DFT results

formula & symmetry & system & method & remark & result \\
\hline
isolated neutral H–Hf atom pair & - & lowest-energy electronic solution found, head-on encounter, energy as ECM & scalar-relativistic MP2 & not checked against measurements & distance of closest approach r0 at E = 300 eV 0.3644 Å; distance of closest approach r0 at E = 1000 eV 0.221 Å; distance of closest approach r0 at E = 3000 eV 0.1273 Å \\
InGaZnO₄ (amorphous, low density, 4.75 g/cm³) & - & Ga atom (bonded to 4 O; 3.42 Å from the defect) at an O vacancy (charge +2; the missing O was bonded to 1 In, 1 Ga and 1 Zn; nearest metals Ga at 2.1 Å, In at 2.5 Å, Zn at 2.5 Å, In at 3.3 Å and Ga at 3.4 Å) & r2SCAN & such values missed their lab check; a learned potential made the glass & quadrupole interaction constant C_Q of the ⁷¹Ga nucleus -12.0 MHz; electric field gradient asymmetry parameter 0.73 \\
Cl-covered Si(001)-2×1 with rebonded SB steps & - & reaction H(g) + Cl* → HCl(g) (abstraction by a radical) at a surface Si atom that is rebonded to a step, 4.73 nm² surface cell & transition-state theory on HSE06-D3(BJ)//r²SCAN+rVV10 with a ωB97M-V cluster correction & r2SCAN+rVV10 missed its lab check on barriers & log rate (base 10, s⁻¹ per free site) with the gas at 1 Torr as the initial state, at 400 °C 1.9; log rate (base 10, s⁻¹ per free site) with the gas at 1 Torr as the initial state, at 600 °C 2.8; log rate (base 10, s⁻¹ per free site) with the gas at 1 Torr as the initial state, at 800 °C 3.5; log rate (base 10, s⁻¹ per free site) with the gas at 1 Torr as the initial state, at 1000 °C 3.9 \\
anatase TiO2 & I41/amd & Al on Ti's site, charge 0, spin 1/2, about Cs symmetry, nucleus: O with 3 Ti at 1.92 to 2.00 Å, 2.72 Å from the atom with the most spin, mean of 2 alike & HSE06 & a lower, rearranged state exists & ¹⁷O principal hyperfine coupling constant (smallest in magnitude) -2.08 MHz; intermediate-magnitude principal value of the ¹⁷O hyperfine tensor -2.24 MHz; principal component of A(¹⁷O) with the largest absolute value -21.2 MHz; core contribution to the ¹⁷O Fermi contact term 5.25 MHz \\
the reaction Al(C2H5)3Br* → Al(C2H5)3* + Br* on Al-terminated γ-TiAl(110) & - & - & r²SCAN+rVV10//rev-vdW-DF2 & the same calculation in rev-vdW-DF2 missed its lab check; the slab's lower magnetic state isn't used & energy barrier for the surface reaction from the adsorbed initial state 0.52 eV \\
reaction Co(CH3C(O)CHC(CH2)O)(acac)2* → Co(acac)2* + CH3C(O)CHC(CH2)O* on Si-terminated CoSi2(111) & - & acac: acetylacetonate & rev-vdW-DF2 & this method missed its lab check; no saddle, as the path falls straight to the products; the top lies below the separated reactants or products & E_max(proposed path) − E(adsorbed reactant) -0.06 eV \\
clean Mo(110) & - & Mo(CO)6 adsorbed on a full inhibitor layer of hexafluoroacetylacetone (enol) (bound by Hhfac → C5HO2F6* + ½ H2; 2.6 per nm²), 1.54 nm² supercell & transition-state theory on optB88-vdW//r²SCAN+rVV10 & not checked against measurements; with estimated vibrations & Ea(molecular desorption, 250 °C) in the Arrhenius rate law 0.44 eV; log10 of the molecular desorption rate constant in s⁻¹ at 150 °C 11.2; log10 of the molecular desorption rate constant in s⁻¹ at 250 °C 12.2; log10 of the molecular desorption rate constant in s⁻¹ at 350 °C 12.9 \\
clean W(110) & - & methoxo(methyl)bis(methylcyclopentadienyl)hafnium adsorbed on a full inhibitor layer of bis(dimethylamino)dimethylsilane (bound by SiMe2(NMe2)2 → SiC4H12N* + C2H6N*; 1.3 per nm²), less one molecule per cell,, 1.48 nm² supercell & transition-state theory on rev-vdW-DF2//r²SCAN+rVV10 & not checked against measurements; with estimated vibrations & Ea(molecular desorption, 250 °C) in the Arrhenius rate law 1.64 eV; log10 of the molecular desorption rate constant in s⁻¹ at 150 °C 2.5; log10 of the molecular desorption rate constant in s⁻¹ at 250 °C 6.3; log10 of the molecular desorption rate constant in s⁻¹ at 350 °C 8.8 \\
α-Si₃N₄ & P31c, no. 159 & point defect Znᵢ & DD-RSH-CAM & a lower state may be missing; this method missed its lab check on levels & zero-phonon line for electron capture in charge state +2 3.72 eV; lattice relaxation energy for electron capture by the +2 charge state 1.07 eV; ⟨ħω⟩ (e⁻ capture, initial q = +2) 68 meV; Huang–Rhys factor S (lower bound, electron capture, q = +2) 15.8; classical barrier for nonradiative electron capture in the +2 charge state 1.63 eV; photoluminescence peak energy for radiative recombination of a conduction-band electron with the defect in charge state +2 2.64 eV \\
Ru₂Si & Pnma, no. 62 & single-crystalline, (100) top surface, in-plane current with I ⟂ [010], specularity parameter p = 0 at all surfaces & r²SCAN + a Boltzmann size-effect model & not checked against measurements; its bulk resistivity comes from a calculation that missed its lab check & resistivity at 295 K for a film thickness of 5 nm 54.3 μΩ cm; resistivity at 295 K for a film thickness of 10 nm 50.2 μΩ cm; resistivity at 295 K for a film thickness of 20 nm 48.3 μΩ cm \\
Pt2Al3 & P-3m1 & off-center N on Pt's site & PBEsol & not checked against measurements & defect formation energy relative to the lowest-energy N site at the Pt-rich limit where a native defect becomes spontaneous 0.42 eV; defect formation energy relative to the lowest-energy N site at the Al-rich limit where a native defect becomes spontaneous 0.00 eV; formation energy above that of the most favorable N site, for chemical potentials at the middle of their allowed range 0.00 eV \\
surface decomposition of MoOBr₃* to MoOBr₂* + Br* on the Si termination of Mo₃Si(110) & - & - & RPBE//rev-vdW-DF2 & no saddle, as the path falls straight to the products; the top lies below the separated reactants or products & E_max(proposed path) − E(adsorbed reactant) -0.19 eV \\
gaseous bis(acetylacetonato)tin (Sn(acac)2) & - & C atom (bonded to H and 2 C; one of 2 alike), isolated molecule & HSE06 ΔSCF on r²SCAN+rVV10 geometries & - & carbon 1s ionisation energy referred to the vacuum level and calibrated against one measured line 289.55 eV; EB(C 1s) − EB(C 1s of C bonded to 4 H in gas-phase CH₄) -1.29 eV \\
pseudomorphic Nb on bare c-TaN(100) & - & - & PBEsol & the same calculation in r2SCAN+rVV10 missed its lab check on wetting; a layer relaxed to another structure in this method; a soft, vacancy-free slab, unlike the real crystal; the slab's layers can slide, which moves energies by 0.2 eV & formation energy per atom of monolayer 3 relative to the unstrained bulk metal -0.09 eV \\
CH₃CH(CH₃)CH₂CH(CH₃)CH₃ adsorbed on the Ru(10-11) surface & - & - & rev-vdW-DF2 & this method missed its lab check on binding energies & G_ads (harmonic), 10 Pa, 200 °C 0.43 eV; G_ads (harmonic), 10 Pa, 300 °C 0.68 eV; G_ads (harmonic), 10 Pa, 400 °C 0.94 eV \\
O₂ on bare beta-Mo₂N(001) & - & not dissociated, surface concentration 0.69E14 cm-2 & r²SCAN+rVV10 & the surface is metastable, as it has a lower form; at best metastable, as a reacted form is lower in r2SCAN+rVV10 & adsorbate net charge from Bader analysis -1.13 e; ΔΦ 0.32 eV; absolute Hirshfeld spin moment of the adsorbate 0.00 μ_B \\